| Compound | Space group | System | Theory | Remark | Result |
|---|---|---|---|---|---|
| RuMoTi₂ | P4/mmm, no. 123 | - | WC | - | density of states within about 0.4 eV of the Fermi level 0.866 states/eV per atom |
| gupeiite (Fe₃Si) | - | copper replacing silicon, with 12.5% copper | r2SCAN | - | density of states within about 0.4 eV of the Fermi level 0.734 states/eV per atom; spin polarisation near the Fermi level -40.60 %; net spin moment of the cell 51.21 μB; largest spin moment on one atom 2.546 μB |
| NbTa₁₁ | Cmmm, no. 65 | lead replacing tantalum (site 2 of 5), with 3.03% lead | r2SCAN | - | density of states within about 0.4 eV of the Fermi level 1.109 states/eV per atom |
| Al₄PtIr₃ | P4/mmm, no. 123 | neutral iridium vacancy (next to 8 Al, 5 Ir and 1 Pt), simulation box of 32 atoms | MVS | - | density of states within about 0.4 eV of the Fermi level 0.214 states/eV per atom |
| AlTi₅HfC₃ | R3m, no. 160 | - | PBEsol | - | density of states within about 0.4 eV of the Fermi level 0.510 states/eV per atom |
| GaTa₅Si₂ | Fmmm, no. 69 | zinc replacing gallium, 1 out of 4 | HSEsol | - | density of states within about 0.4 eV of the Fermi level 0.202 states/eV per atom |
| Sn₃Y₁₀Te₃ | P6̄2m, no. 189 | - | r2SCAN | - | density of states within about 0.4 eV of the Fermi level 0.708 states/eV per atom |
| Cu₂Pt₇ | P3̄1m, no. 162 | silver replacing copper, 1 out of 6 | LDA | - | density of states within about 0.4 eV of the Fermi level 1.109 states/eV per atom |
| In₄Cu₅Ni₃ | P3̄m1, no. 164 | - | r2SCAN+rVV10 | - | density of states within about 0.4 eV of the Fermi level 0.401 states/eV per atom |
| Cu₃SbS₄ | Pmn2₁, no. 31 | - | SOGGA | - | density of states within about 0.4 eV of the Fermi level 0.262 states/eV per atom |
| In₁₂La₃Ca | P4/mmm, no. 123 | neutral indium interstitial, simulation box of 32 atoms | PBEsol | - | density of states within about 0.4 eV of the Fermi level 0.479 states/eV per atom |
| Ni₃SrO₄ | Pm3̄n, no. 223 | - | PBEsol | - | density of states within about 0.4 eV of the Fermi level 0.535 states/eV per atom |
| AlNi₆Te₂ | Cm, no. 8 | neutral tellurium interstitial, simulation box of 36 atoms | GAM | - | density of states within about 0.4 eV of the Fermi level 0.680 states/eV per atom |
| TiZrTe₄ | P2/m, no. 10 | - | OFR2 | - | density of states within about 0.4 eV of the Fermi level 0.426 states/eV per atom |
| Zr₇C₂N₅ | P1̄, no. 2 | oxygen replacing nitrogen (site 1 of 3), 1 out of 10 | r2SCAN | - | density of states within about 0.4 eV of the Fermi level 0.289 states/eV per atom |
| Al₃ZnNb₂ | P6₃/mmc, no. 194 | nickel replacing zinc, 1 out of 6 | PBEsol | - | density of states within about 0.4 eV of the Fermi level 0.351 states/eV per atom |
| Ni₃Hf₄P₈ | P4̄m2, no. 115 | zirconium replacing hafnium (10-fold site), with 25% zirconium | r2SCAN+SOC | - | density of states within about 0.4 eV of the Fermi level 0.391 states/eV per atom |
| L12 Pd₃Ti | - | cadmium replacing palladium, 1 out of 24 | r2SCAN | - | density of states within about 0.4 eV of the Fermi level 1.092 states/eV per atom |
| Al₂Ga₆N₅P₃ | Cm, no. 8 | neutral copper at an interstitial site, simulation box of 32 atoms | r2SCAN | - | density of states within about 0.4 eV of the Fermi level 0.081 states/eV per atom |
| ZnCu₅Sc₆ | Cmmm, no. 65 | - | HSE06 | - | density of states within about 0.4 eV of the Fermi level 0.537 states/eV per atom |
| L12 Rh₃Ti | - | copper replacing titanium, 1 out of 8 | r2SCAN | - | density of states within about 0.4 eV of the Fermi level 0.889 states/eV per atom |
| AgPt₂ | P2/m, no. 10 | - | r2SCAN | - | density of states within about 0.4 eV of the Fermi level 0.879 states/eV per atom |
| CrWNbN₃ | Cm, no. 8 | - | PBEsol | - | density of states within about 0.4 eV of the Fermi level 0.309 states/eV per atom; largest spin moment on one atom 2.218 μB |
| Ga₃Co₂Sr | Cmcm, no. 63 | - | r2SCAN | - | density of states within about 0.4 eV of the Fermi level 0.691 states/eV per atom |
| SnTi₂ | P6₃/mmc, no. 194 | - | vdW-DF2 | - | density of states within about 0.4 eV of the Fermi level 0.957 states/eV per atom |
| Al₂CuAu₆ | Fmmm, no. 69 | lead replacing aluminum, 1 out of 6 | HISS | - | density of states within about 0.4 eV of the Fermi level 0.246 states/eV per atom |
| Nb₃B₂ | P4/mbm, no. 127 | manganese replacing niobium (12-fold site), with 4.17% manganese | HSE06 | - | density of states within about 0.4 eV of the Fermi level 0.240 states/eV per atom |
| V₂Ti₂HfN₅ | I4/mmm, no. 139 | zirconium replacing hafnium, 1 out of 5 | HSE06 | doubtful: the cells may differ in a second way, such as a distortion that only some of them made, so their differences needn't come from the stated change | density of states within about 0.4 eV of the Fermi level 0.241 states/eV per atom |
| AlIn₂PAs₂ | P3̄m1, no. 164 | neutral indium antisite on the aluminum site, simulation box of 24 atoms | PBEsol | - | density of states within about 0.4 eV of the Fermi level 0.440 states/eV per atom |
| InGaS2 | I4/mcm | Si substituting for Ga, 1 in 8 | HISS | - | density of states within about 0.4 eV of the Fermi level 0.044 states/eV per atom |
| Mo3Ru | Pm-3n | neutral Mo vacancy, 32-atom cell | PBEsol | - | density of states within about 0.4 eV of the Fermi level 1.024 states/eV per atom |
| TiZr₂HfN₄ | P6̄m2, no. 187 | - | vdW-DF-cx | - | density of states within about 0.4 eV of the Fermi level 0.297 states/eV per atom |